Within PET-MAD-S 1.6 (machine-learned potential), Zr₂VN₃ (space group P6̄m2) is found to have a formation enthalpy of -1.37 eV per atom.